We ran r2SCAN+rVV10 on In2CoF4 (I4/mmm) and found that its magnetic moment per atom is 0.43 μB/atom.

We ran PBE0 on CsCrP2Se7 (C2) and found that its magnetic moment per atom is 0.27 μB/atom.

We ran DFT-PBEsol on GdGaO3 (No. 12) and found that its magnetic moment per atom is 1.40 μB/atom.

When LaNi4Cu (No. 187) (+1.5% strain applied along the [0001] axis) is calculated with DFT (LDA) (remark: doubtful), the magnetic moment per atom is 0.00 μB/atom.

We ran DFT-PBE on Mg4MnO5 (No. 166) (uniaxial ε_[0001] = +1.6%, ε⊥ = 0) and found that its magnetic moment per atom is 0.50 μB/atom.

When CoPdGe (P4/nmm) (on the lattice of TiPdGe) is calculated with DFT (LDA), the magnetic moment per atom is 0.21 μB/atom.

When TiBr3 (No. 148) is calculated with rev-vdW-DF2, the magnetic moment per atom is 0.25 μB/atom.

When MoPtSe4 (No. 10) is calculated with DFT-PBEsol (remark: not the ground state), the magnetic moment per atom is 0.00 μB/atom.